Crystal	Space group	System	Theory	Remark	Result
Co<sub>4</sub>AlIn<sub>2</sub>Ge	Pmmm, No. 47	ε<sub>biax</sub> = +1.5% in the (001) plane	PBEsol+DMFT	-	largest long-lived d-shell local moment in the paramagnetic state 0.411 μB; maximum short-time (τ = 0) d-shell moment 1.406 μB; quasiparticle mass renormalisation 1.765
ZrVI<sub>6</sub>	P-31m, No. 162	-	PBEsol+DMFT	not the ground state	largest long-lived d-shell local moment in the paramagnetic state 3.002 μB; maximum short-time (τ = 0) d-shell moment 3.145 μB
Zr<sub>2</sub>VFe<sub>3</sub>	R-3m, No. 166	at a pressure of 12 GPa	PBEsol+DMFT	-	largest long-lived d-shell local moment in the paramagnetic state 0.572 μB; maximum short-time (τ = 0) d-shell moment 1.883 μB; quasiparticle mass renormalisation 1.641
chromous oxide	P4<sub>2</sub>/mmc, No. 131	-	PBEsol+DMFT	not the ground state	largest long-lived d-shell local moment in the paramagnetic state 3.753 μB; maximum short-time (τ = 0) d-shell moment 3.840 μB
Fe<sub>2</sub>AlGe	P4/mmm, No. 123	-	PBEsol+DMFT	-	largest long-lived d-shell local moment in the paramagnetic state 0.261 μB; maximum short-time (τ = 0) d-shell moment 1.639 μB; quasiparticle mass renormalisation 1.420
La<sub>2</sub>FeSn	R3m, No. 160	-	PBEsol+DMFT	not the ground state	largest long-lived d-shell local moment in the paramagnetic state 2.122 μB; maximum short-time (τ = 0) d-shell moment 2.534 μB
Mg<sub>3</sub>VO<sub>4</sub>	P2/c, No. 13	ε<sub>biax</sub> = -3.6% in the (100) plane, all other strains zero	PBEsol+DMFT	-	largest long-lived d-shell local moment in the paramagnetic state 2.883 μB; maximum short-time (τ = 0) d-shell moment 2.968 μB
Mn<sub>7</sub>S<sub>3</sub>Te<sub>4</sub>	Imm2, No. 44	lattice parameters set to Zn<sub>7</sub>S<sub>3</sub>Te<sub>4</sub> values	PBEsol+DMFT	-	largest long-lived d-shell local moment in the paramagnetic state 4.396 μB; maximum short-time (τ = 0) d-shell moment 4.451 μB
CoPt<sub>8</sub>	I4/mmm, No. 139	-	PBEsol+DMFT	-	largest long-lived d-shell local moment in the paramagnetic state 1.808 μB; maximum short-time (τ = 0) d-shell moment 2.013 μB
RuBiSe	P2<sub>1</sub>/c, No. 14	-	PBEsol+DMFT	-	largest long-lived d-shell local moment in the paramagnetic state 0.000 μB; maximum short-time (τ = 0) d-shell moment 1.448 μB
Mo<sub>2</sub>IrSi<sub>3</sub>	P4/mmm, No. 123	-	PBEsol+DMFT	-	largest long-lived d-shell local moment in the paramagnetic state 0.135 μB; maximum short-time (τ = 0) d-shell moment 1.726 μB; quasiparticle mass renormalisation 1.101
W<sub>2</sub>VC<sub>2</sub>Si	Amm2, No. 38	-	PBEsol+DMFT	-	largest long-lived d-shell local moment in the paramagnetic state 0.248 μB; maximum short-time (τ = 0) d-shell moment 1.817 μB; quasiparticle mass renormalisation 1.146
CoAuNi	I4mm, No. 107	-	PBEsol+DMFT	-	largest long-lived d-shell local moment in the paramagnetic state 1.564 μB; maximum short-time (τ = 0) d-shell moment 1.840 μB
HfZrCrN3	C2	-	PBEsol+DMFT	-	largest long-lived d-shell local moment in the paramagnetic state 2.512 μB; maximum short-time (τ = 0) d-shell moment 2.898 μB
TiSnS2Te2	P3m1	-	PBEsol+DMFT	-	largest long-lived d-shell local moment in the paramagnetic state 0.055 μB; maximum short-time (τ = 0) d-shell moment 1.541 μB; quasiparticle mass renormalisation 1.110
ZrTiN<sub>2</sub>	P-6m2, No. 187	-	PBEsol+DMFT	-	largest long-lived d-shell local moment in the paramagnetic state 0.056 μB; maximum short-time (τ = 0) d-shell moment 1.392 μB; quasiparticle mass renormalisation 1.080